Simulation summary

HSE06 gives the point defect W$_{\mathrm{Y}}$ in C-type Y$_{2}$O$_{3}$ (substitutional site 8a, coordination number 6 with O ligands, mean bond length at the site 2.28 Å) a shortest W–O bond length, q = +3 of 1.94 Å, an off-center displacement of W (charge state +3) of 0.00 Å, a shortest W–O bond length, q = +2 of 2.01 Å, an off-center displacement of W (charge state +2) of 0.00 Å, a shortest W–O bond length, q = +1 of 2.06 Å and an off-center displacement of W (charge state +1) of 0.00 Å.
rev-vdW-DF2 gives the dissociation of adsorbed Al(C$_{2}$H$_{5}$)Br into adsorbed AlBr and C$_{2}$H$_{5}$ on the Al-terminated Al$_{3}$Ta(110) surface (remark: this method missed its lab check; the saddle has no imaginary mode on a rigid slab) an activation barrier relative to the adsorbed reactant of 0.85 eV.
r2SCAN-D4//ωB97X-D3(BJ) gives the gas-phase abstraction MoF6 + CH3 → MoF5 + CH3F (remark: the same calculation in ωB97M-V missed its lab check on transition metals' reaction enthalpies) an enthalpy change of the reaction at 298 K of -31.4 kJ mol⁻¹.
scalar-relativistic PBE0 predicts that the Cd–Sn pair (neutral atoms, isolated) (lowest state found, head-on (180° c.m. scattering), c.m. energies) (remark: not checked against measurements) has a classical turning point at 1 eV of 2.191 Å, a classical turning point at 3 eV of 2.023 Å, a classical turning point at 10 eV of 1.771 Å, a classical turning point at 30 eV of 1.515 Å, a classical turning point at 100 eV of 1.236 Å and a classical turning point at 300 eV of 0.980 Å.
rev-vdW-DF2//r2SCAN+rVV10 predicts that the etch step *GaCl2 + *N + HF(g) + HF(g) → *GaCl2-F + *N-H + HF(g) (HF splitting its H-F bond over GaCl2 and N, with a second HF as the proton's relay) on GaN(0001), with three Cl for every four top Ga atoms (surface area of 1.05 nm² per cell) (remark: not checked against measurements; a better way to the gas may need less; other bonds change too; the polar slab has an unscreened field; the product isn't quite the equation's) has a desorption energy of the gaseous reaction product of 0.09 eV.
harmonic transition-state theory on optB88-vdW//rev-vdW-DF2 predicts that the reaction Ti(C6H6)* → Ti* + C6H6* on Si-terminated C54-TiSi2(111) (remark: the same calculation in rev-vdW-DF2 missed its lab check on barriers; only an estimate, as no saddle converged) has a log10 k$_{f}$(200 °C) in s⁻¹ of -1.6, a log10 k$_{f}$(300 °C) in s⁻¹ of 1.0, a log10 k$_{f}$(400 °C) in s⁻¹ of 2.9 and a common logarithm of the rate constant of the back reaction in s⁻¹ per site, at 300 °C and unit coverages of 11.8.
B2GP-PLYP-D3(BJ)//ωB97X-D3(BJ) predicts that the gas-phase dissociative electron attachment e⁻ + HfMe(OMe) → HfMe⁻ + OCH3 (remark: not checked against measurements) has a thermodynamic energy threshold E$_{thr}$ at 0 K of 5.26 eV.
HSE06 on r2SCAN geometries predicts that an O atom (bonded to 2 In and 2 Ga; 2.46 Å from the defect) at an O vacancy holding two H (charge +2; as one H on metal and a hydroxyl; the missing O was bonded to 1 In and 2 Ga; nearest metals Ga at 1.6 Å, Ga at 2.0 Å, In at 2.6 Å, Ga at 3.2 Å and Ga at 3.3 Å) in amorphous In-Ga-Zn-O (In:Ga:Zn = 1:4:1) (remark: such values missed their lab check; a learned potential made the glass; the sign means little, as η is near 1) has a ¹⁷O quadrupolar coupling constant C_Q of -1.80 MHz.
r2SCAN-D4//ωB97X-D3(BJ) gives the gas-phase dissociative ionization e⁻ + OsCl → Os⁺ + Cl + 2 e⁻ (remark: not checked against measurements; includes a large, rough spin-orbit shift) a thermodynamic energy threshold E$_{thr}$ at 0 K of 12.19 eV.
B2GP-PLYP-D3(BJ)//ωB97X-D3(BJ) gives the gas-phase dissociation GeMe3(acac) → GeMe2(acac) + CH3 (acac: acetylacetonato) (remark: not checked against measurements) a BDE(0 K) of 2.47 eV.
r2SCAN predicts that a Zn atom (bonded to 4 O; 2.59 Å from the defect) at interstitial H (charge +1; as a hydroxyl; nearest metals Zn at 2.5 Å, Zn at 2.6 Å, In at 2.6 Å, In at 2.6 Å and In at 2.8 Å) in amorphous In-Ga-Zn-O (In:Ga:Zn = 5:1:6) (remark: such values missed their lab check; a learned potential made the glass) has a ⁶⁷Zn quadrupole coupling constant (C_Q) of 20.2 MHz and an asymmetry parameter of the nuclear quadrupole interaction of 0.13.
r2SCAN+rVV10//rev-vdW-DF2 predicts that the Mo(PF)F$_{2}$* fragmentation step giving MoF$_{2}$* + PF* on an Mo(110) slab (remark: this method puts whole depositions too far uphill) has a reaction energy relative to isolated adsorbed species, without coadsorbate interactions of -0.45 eV.